| crystal | space group | system | functional | remark | result |
|---|---|---|---|---|---|
| SnZrS3Se | P3m1 | -0.75% [1-100] uniaxial strain | PET-OMat-S+D3(BJ) (machine-learned potential) | - | strain energy 0.470 meV/atom; uniaxial stress σ (positive in tension) -0.876 GPa |
| tetragonal PbTiO3 | P4mm | +2.4% uniaxial strain along [110], other dimensions held | GGA-PBEsol | - | strain energy 5.544 meV/atom; uniaxial stress σ (positive in tension) 6.178 GPa |
| ordered Zr0.5Ti0.5O2 | Cmmm | ε_biax = -0.8% in the (100) plane | GGA-PBE | - | strain energy 2.602 meV/atom; average in-plane stress (σ_xx + σ_yy)/2 (tensile > 0) -4.086 GPa |
| ZrAs | Fm-3m | +1.5% biaxial strain in the (001) plane, other dimensions held | PET-OMAD-S (machine-learned potential) | - | strain energy 8.633 meV/atom; average in-plane stress (σ_xx + σ_yy)/2 (tensile > 0) 4.459 GPa |
| Ta3Ge4Si2 | C222 | +2% [001] uniaxial strain | r²SCAN | doubtful | strain energy 7.646 meV/atom |
| FeBiSc2O6 | R3 | ε_biax = +3% in the (11-20) plane | PET-OMat-S (machine-learned potential) | - | strain energy 14.26 meV/atom; average in-plane stress (σ_xx + σ_yy)/2 (tensile > 0) 5.817 GPa |
| ordered Hf0.5Zr0.5SSe | - | 2D form, +2% in-plane biaxial strain | GGA-PBEsol | - | strain energy 8.623 meV/atom; mean normal membrane stress (tension positive) 1.700 N/m |
| ordered SrHf0.5Zr0.5N2 | C2/m | +3% [100] uniaxial strain | PET-OMat-S (machine-learned potential) | - | strain energy 11.41 meV/atom; uniaxial stress σ (positive in tension) 8.365 GPa |
| Ba2HfTiSe6 | P-3m1 | +3% uniaxial strain along [0001] | MACE-MPA-0 (machine-learned potential) | - | strain energy 5.780 meV/atom; uniaxial stress σ (positive in tension) 2.204 GPa |
| Zn4S3Se | P3m1 | +1.5% biaxial strain in the (11-20) plane | Stillinger-Weber (force field) | - | strain energy 3.292 meV/atom; average in-plane stress (σ_xx + σ_yy)/2 (tensile > 0) 1.667 GPa |
| SnZr3Ba4O12 | P4/mmm | ε_biax = +1% in the (001) plane | MACE-MPA-0 (machine-learned potential) | - | strain energy 2.773 meV/atom; average in-plane stress (σ_xx + σ_yy)/2 (tensile > 0) 2.847 GPa |
| ordered W0.5Mo0.5O3 | Amm2 | ε_biax = -1% in the (001) plane | CHGNet 0.3.0 (machine-learned potential) | - | strain energy 2.138 meV/atom; average in-plane stress (σ_xx + σ_yy)/2 (tensile > 0) -2.365 GPa |
| ordered Mg0.4Zn0.6O | Imm2 | [100] axis strained by -4.5%, remaining dimensions unchanged | MACE-MPA-0 (machine-learned potential) | - | strain energy 17.24 meV/atom; uniaxial stress σ (positive in tension) -10.19 GPa |
| GaMg2AgSe4 | Pmn2_1 | ε_biax = +3.6% in the (010) plane | LDA | - | strain energy 14.62 meV/atom; average in-plane stress (σ_xx + σ_yy)/2 (tensile > 0) 2.607 GPa |
| CdNaSb | Pnma | ε_biax = -1.2% in the (100) plane | r2SCAN+D3(BJ) | - | strain energy 2.287 meV/atom; average in-plane stress (σ_xx + σ_yy)/2 (tensile > 0) -1.200 GPa |
| Ge3Si3N8 | Cc | -1.2% biaxial strain in the (001) plane | PET-OMAD-S (machine-learned potential) | - | strain energy 4.068 meV/atom; average in-plane stress (σ_xx + σ_yy)/2 (tensile > 0) -4.799 GPa |
| Sc2Ge2Te5 | P-3m1 | ε_biax = +1.6% in the (10-10) plane | LDA | - | strain energy 3.357 meV/atom; average in-plane stress (σ_xx + σ_yy)/2 (tensile > 0) 1.175 GPa |
| ordered In0.5Al0.5YN2 | P-4m2 | [100] axis strained by +1%, remaining dimensions unchanged | SevenNet-l3i5+D3(BJ) (machine-learned potential) | - | strain energy 0.858 meV/atom; uniaxial stress σ (positive in tension) 1.825 GPa |
| K2Si2O5 | I41/a | +2% biaxial strain in the (110) plane, other dimensions held | PET-OMAD-S (machine-learned potential) | - | strain energy 5.124 meV/atom; average in-plane stress (σ_xx + σ_yy)/2 (tensile > 0) 2.410 GPa |
| ordered NiGe0.125Si0.875 | Pm | +1.2% [001] uniaxial strain | GGA-PBE | doubtful | strain energy 1.034 meV/atom |
| NbHf2TiSi4 | Pmmm | +1.2% shear, axes [010] and [001] | PET-OMat-S (machine-learned potential) | - | strain energy 0.180 meV/atom; τ_shear 0.209 GPa |
| BaFe2PAs | I4mm | +3% biaxial strain in the (110) plane | PET-MAD-S 1.6 (machine-learned potential) | - | strain energy 17.25 meV/atom; average in-plane stress (σ_xx + σ_yy)/2 (tensile > 0) 4.849 GPa |
| BiScO2Te | I4mm | ε_biax = -1% in the (110) plane | PET-OMAD-S (machine-learned potential) | - | strain energy 2.194 meV/atom; average in-plane stress (σ_xx + σ_yy)/2 (tensile > 0) -1.971 GPa |
| AlGaInP3 | Cm | ε_biax = -0.75% in the (100) plane | PET-OMat-S (machine-learned potential) | - | strain energy 1.156 meV/atom; average in-plane stress (σ_xx + σ_yy)/2 (tensile > 0) -1.112 GPa |